Computed values

Cu migration along the Σ9 (221)[1-10] symmetrical tilt grain boundary in fcc Au
functional: RPBE
remark: the same calculation in r2SCAN missed its lab check
activation energy for migration of the Cu–vacancy pair on Au sites along [1-10]: 0.42 eV
activation energy for migration of the Cu–vacancy pair on Au sites along [11-4]: 0.60 eV
barrier to copper migration by an interstitial or interstitialcy mechanism along [1-10]: 0.41 eV